Computed values

According to r2SCAN, cubic Tb4MgIr [F-43m] has a states at the Fermi level of 0.77 per eV per atom. According to r2SCAN, hexagonal BaAlGe [P-6m2] has a states at the Fermi level of 0.46 per eV per atom. At the r2SCAN level, rhombohedral LaMg2Au2Sn2 [R-3m] shows a states at the Fermi level of 0.28 per eV per atom. At the r2SCAN level, La2MgZn [P4/mmm] shows a states at the Fermi level of 0.84 per eV per atom. At the r2SCAN level, Sc3Ni4Ge2Si2 [Immm] shows a states at the Fermi level of 0.54 per eV per atom. At the r2SCAN level, cubic Mg4Ir7Sb6 [Im-3m] shows a states at the Fermi level of 0.22 per eV per atom. At the r2SCAN level, tetragonal Zr2Nb2Au [I4/mmm] shows a states at the Fermi level of 0.83 per eV per atom. According to r2SCAN, cubic GaRh5S8 [F-43m] has a states at the Fermi level of 0.48 per eV per atom. At the r²SCAN+rVV10 level, monoclinic SrSbAs [Cm] shows a states at the Fermi level of 0.16 per eV per atom. At the r2SCAN level, tetragonal Sc2Au2Ga [P4/mbm] shows a states at the Fermi level of 0.56 per eV per atom. According to r2SCAN, LaScAu2 [P4/mmm] has a states at the Fermi level of 0.66 per eV per atom. At the r2SCAN level, tetragonal Y2NbRuSi2 [P-4m2] shows a states at the Fermi level of 0.57 per eV per atom. According to r2SCAN, monoclinic Y3PtAl3 [C2/m] has a states at the Fermi level of 0.56 per eV per atom. At the r2SCAN level, tetragonal Ca2Mg5As3N2 [I4/mmm] shows a states at the Fermi level of 0.33 per eV per atom. At the r2SCAN level, tetragonal PuSF [P4/nmm] shows a states at the Fermi level of 0.18 per eV per atom. At the r2SCAN level, L12-ordered CoPd3 shows a states at the Fermi level of 0.84 per eV per atom. According to r2SCAN, tetragonal Mn3Si4 [I4/mmm] has a states at the Fermi level of 0.40 per eV per atom. At the r2SCAN level, HfRhPt4 [C2/m] shows a states at the Fermi level of 0.73 per eV per atom. According to r2SCAN, orthorhombic Rh5Ga6 [Immm] has a states at the Fermi level of 0.30 per eV per atom. At the r2SCAN level, orthorhombic TmNiGe [Pnma] shows a states at the Fermi level of 0.49 per eV per atom. At the r2SCAN level, Y7Ni2Se2 [Imm2] shows a states at the Fermi level of 0.65 per eV per atom. At the r2SCAN level, tetragonal Ti2Mn2Ir2ZnAl [P-4m2] shows a states at the Fermi level of 0.68 per eV per atom. According to r2SCAN, tetragonal Hf2NbFe5B2 [P4/mbm] has a states at the Fermi level of 0.19 per eV per atom. At the r2SCAN level, tetragonal YMg3Zn4 [P4/mmm] shows a states at the Fermi level of 0.43 per eV per atom. At the r2SCAN level, Ti2PdCu2 [P4/nmm] shows a states at the Fermi level of 0.41 per eV per atom. According to r2SCAN, tetragonal SrRhPdSn2 [P4/nmm] has a states at the Fermi level of 0.39 per eV per atom. According to r2SCAN, tetragonal Ti2CrAl [P4/mmm] has a states at the Fermi level of 0.39 per eV per atom. At the r2SCAN level, tetragonal Hf6AlSn [P4/mmm] shows a states at the Fermi level of 0.75 per eV per atom. According to r2SCAN, tetragonal Y2Cu4Ga3Al [P-4m2] has a states at the Fermi level of 0.45 per eV per atom. At the r2SCAN level, tetragonal Sc5CuAu4 [P4/mmm] shows a states at the Fermi level of 0.59 per eV per atom. According to r2SCAN, orthorhombic MnFeAl12 [Amm2] has a states at the Fermi level of 0.24 per eV per atom. At the r2SCAN level, tetragonal La2PtCu3Sn4 [P-4m2] shows a states at the Fermi level of 0.41 per eV per atom.